DFT results

At the hybrid DFT (HSE06) level, orthorhombic Cu$_2$S$_3$Sn (Imm2) (remark: doubtful: it includes the strain energy of another functional's geometry) shows a formation energy of -0.4 eV/atom. Measurements on Cu2S3Sn (phase not stated) find a formation enthalpy of -242.6 kJ/mol, or -0.4191 eV/atom (298 K, EMF).